Simulation summary

1. NbC [R3m]: rev-vdW-DF2 ρ 6.737 g/cm³, mean nearest-neighbour distance 2.084 Å, a-axis length 3.200 Å, lattice parameter c 17.50 Å, average distance from the Nb site to its 3 nearest neighbors 2.108 Å [expt.: NbC (cubic, Fm-3m): density = 7.82 g/cm³ (theoretical (fully dense))]
2. ZrB2 [P6/mmm, no. 191], keeping the TaB2 lattice: DFT (PBEsol) wavenumber of the lowest-lying optical phonon at the Brillouin zone centre (negative if imaginary) 544.1 1/cm
3. ZnIn2Se4 [Ama2]: PBE+D3(BJ) theoretical band gap 0.75 eV [expt.: ZnIn2Se4 (defect chalcopyrite, I-4): band gap = 1.82 eV (298 K)]
4. HfTaC2 [P4/mmm, no. 123]: DFT (r2SCAN) ΔEf -0.96 eV atom⁻¹
5. RhCu2 [P-3m1]: vdW-DF-cx volume 12.4 Å³ per atom
6. CrN [I4/mmm, no. 139], -1.2% biaxial strain parallel to (001): PW91 total magnetic moment per atom 0.00 μ_B/atom
7. ordered Zn0.5Hg0.5S0.5Se0.5 [R3m, no. 160], ε_[11-20] = +1%, uniaxial: DFT (PBEsol) average transverse strain -0.341 %
8. Sr2Mn3Au6 [C2/c]: DFT (PBE) volume 21.2 Å³ per atom
9. Sc2GeHfO7 [Cm, no. 8]: MACE-MPA-0 (machine-learned potential) isotropic shear modulus μ (Hill approximation) 42.66 GPa, Young's modulus E in the Hill approximation 115.0 GPa, Poisson's ratio (Hill) 0.348, polycrystalline longitudinal sound velocity 6.103 km/s, transverse sound velocity vt of the polycrystalline aggregate 2.944 km/s, Debye temperature derived from elastic moduli 409.8 K
10. Li2VSe2 [P-4m2, no. 115], AFM, alternating (110) planes: LAK theoretical band gap 0.00 eV
11. 4H-SiC: DFT (LDA) orientationally averaged effective hole mass (harmonic average) 0.639 m_0 [expt.: hole mass = 1 m_e (4H, 300 K)]
12. Co2LaTaN4 [I-4m2], at 6 GPa: DFT (PBEsol) a-axis length 4.213 Å, lattice parameter c 10.75 Å, ρ 8.594 g/cm³, mean nearest-neighbour distance 2.101 Å, average distance from the Co site to its 4 nearest neighbors 2.158 Å